We ran r²SCAN on N6 Sc8 Zr1 (R$\bar{3}$) and found that its resistivity–mean free path product along the worst axis is 79.9 ×10⁻¹⁶ Ω m².